DFT results

clean TiN (100) facet, reaction Si(nPr)(OMe)3 → C6H15O3Si* + H* (by C-H scission, with the H going to the surface's N; Si(nPr)(OMe)3 = trimethoxy(propyl)silane), 1.16 nm² cell
functional: r²SCAN+rVV10
r(H–N) for the bond formed, product structure: 1.03 Å